{"compound": "MgCa2Li4Si2N6", "space_group": "C2/m", "method": "r2SCAN", "magnetization M [Bohr magnetons per atom]": 0.0}
{"compound": "gamma-Ag2WO4", "space_group": "Fd-3m", "method": "HSE06", "magnetization M [Bohr magnetons per atom]": 0.0}
{"compound": "AuHoGe", "space_group": "P63mc", "method": "PBE", "remark": "4f moments left out", "magnetization M [Bohr magnetons per atom]": 0.0}
{"compound": "Na3BO3", "space_group": "Pmmn", "method": "HSE06", "magnetization M [Bohr magnetons per atom]": 0.0}
{"compound": "YRb2IO6", "space_group": "Fm-3m", "method": "PBE", "magnetization M [Bohr magnetons per atom]": 0.0}
{"compound": "HgCu2SiS4", "space_group": "Pmn21", "method": "r2SCAN", "magnetization M [Bohr magnetons per atom]": 0.0}
{"compound": "AlLaTeO6", "space_group": "P312", "method": "HSE06", "magnetization M [Bohr magnetons per atom]": 0.0}
{"compound": "Rh2EuLa2Te2", "space_group": "R-3m", "method": "PBE", "magnetization M [Bohr magnetons per atom]": 1.0}
{"compound": "Ca2MnRuO6", "space_group": "P21/c", "method": "r2SCAN", "magnetization M [Bohr magnetons per atom]": 0.1}
{"compound": "YBiSe3", "space_group": "P21/m", "method": "r2SCAN+rVV10", "magnetization M [Bohr magnetons per atom]": 0.0}
{"compound": "CuKF4", "space_group": "C2/m", "method": "r2SCAN", "magnetization M [Bohr magnetons per atom]": 0.0}
{"compound": "Fe2Bi2Sr3O9", "space_group": "Imm2", "method": "r2SCAN+rVV10", "magnetization M [Bohr magnetons per atom]": 0.0}
{"compound": "Co4Si3P", "space_group": "R3", "method": "r2SCAN", "magnetization M [Bohr magnetons per atom]": 0.0}
{"compound": "IrTeCl", "space_group": "R3m", "method": "r2SCAN+D4", "magnetization M [Bohr magnetons per atom]": 0.0}
{"compound": "CoH", "space_group": "P63/mmc", "method": "PBE", "magnetization M [Bohr magnetons per atom]": 0.6}
{"compound": "ReCrBaO6", "space_group": "P312", "method": "r2SCAN+U", "magnetization M [Bohr magnetons per atom]": 0.0}